r2SCAN+rVV10 gives SnZrS₃ (space group P2₁/m, monoclinic) a formation energy of -1.22 eV per atom.

DFT (r2SCAN) predicts that SrCa2MgAg4 (space group R-3m) has a formation energy of -0.21 eV per atom.

DFT (r2SCAN) gives Ga₅CuPtLa (space group Imm2, orthorhombic) a formation energy of -0.57 eV per atom.

r2SCAN+rVV10 gives AgTlGeSe₃ (space group P2₁/m, monoclinic) a formation energy of -0.30 eV per atom.

r2SCAN+rVV10 predicts that MnCoRb₂Se₄ (space group Fddd, orthorhombic) has a formation energy of -0.90 eV per atom.

DFT (r2SCAN) gives Mo₄Nd₂LiRbO₁₆ (space group C2/c, monoclinic) a formation energy of -2.61 eV per atom.

r2SCAN+rVV10 predicts that ZnLa₆Sb₂ (space group P6̄2m, hexagonal) has a formation energy of -0.78 eV per atom.

DFT (r2SCAN) gives Sr2IrSi2 (space group C2/m) a formation energy of -0.64 eV per atom.

r2SCAN+rVV10 gives ErPbCsBr₆ (space group P312, trigonal) a formation energy of -1.75 eV per atom.

DFT (r2SCAN) predicts that La2Mg2Ru (space group I4/mmm) has a formation energy of -0.14 eV per atom.

r2SCAN+rVV10 predicts that Ti₈CaS₁₆ (space group P3̄m1, trigonal) has a formation energy of -1.62 eV per atom.

r2SCAN+rVV10 gives C₂₀H₁₃BrO₂S (space group P1̄, triclinic) a formation energy of -0.02 eV per atom.